DFT results

LAK on r2SCAN geometries predicts that an In atom (bonded to 6 O; 3.80 Å from the defect) at an O vacancy holding one H (charge -1; as H on metal; the missing O was bonded to 2 Ga and 1 Zn; nearest metals Zn at 1.7 Å, Ga at 1.7 Å, Ga at 2.9 Å, Ga at 3.5 Å and In at 3.8 Å) in low-density non-crystalline InGaZnO4 (mass density 4.75 g/cm³) (remark: such values missed their lab check, which had only other elements; a learned potential made the glass; metals trap two of the electrons, and in HSE06 such forms are almost never as stable as charge +1) has a ¹¹⁵In NQCC (C_Q) of 108 MHz.